{"compound": "InGaO3", "space_group": "Cm", "system": "-1.5% uniaxial strain along [010]", "method": "DFT (PBEsol)", "remark": "doubtful", "direction-averaged hole mass m_h (harmonic mean) [m_0]": 1.855}